Computed values

formula, symmetry, case, method, remark, result
threefold oxygen vacancy next to the dopant in Mg-doped HfO₂ at Δμ(O) = −3 eV, -, -, "Our DFT code (r2SCAN, Freysoldt)", -, depth of the first electron 1.05 eV; correlation energy U 0.739 eV; binding energy 1.77 eV
SrRuIr2B2, Cmmm, (010) surface, r2SCAN, -, work function 2.59 eV
ThAu₃N(001) slab, #129, -, PET-MAD, -, "transition-state energy for splitting H2 by a learned potential, which relaxed the structures 0.70 eV; adsorption energy of whole H2 by a learned potential, which relaxed the structures -0.14 eV; energy of H2's fragments side by side by a learned potential, which relaxed the structures 0.12 eV"
BaSnI4, C2/m, -, r2SCAN+rVV10, -, net magnetic moment 0.00 μB/atom
ScPb, Fm-3m, (311) surface, r2SCAN+rVV10, perhaps lowered by a distortion, surface energy 0.78 J/m2
C incorporated into GaN, -, -, "HSE06 configuration-coordinate curves (equal parabolas), with PBE+U band edges corrected to HSE06", -, barrier to hole capture 0.200 eV
Tl5GaS4, P-1, -, optB86b-vdW, -, net magnetic moment 0.00 μB/atom
Ga-doped Ge (10^19 cm⁻³) grown at 700 °C, -, -, VASP (PBEsol with hybrid band edges), -, log10 of the holes per cm³ 19.00; log10 of the solubility per cm³ 20.49; supersaturation -0.721 eV
PtO2, P63mc, -, r2SCAN+D4, -, volume 11.8 Å³/atom
Cs₂HgF₄, #139, -, "r2SCAN, averaged at 300 K", -, mean hole mass 1.12 mₑ
Pt₃Sn/Ru/Pt(111) under +1% strain at 150 °C, -, -, RPBE, -, lowest exchange energy with the second layer 0.75 eV; CO adsorption energy -0.909 eV
La2SbCl2, R-3m, -, vdW-DF3-opt2, -, volume 31.2 Å³/atom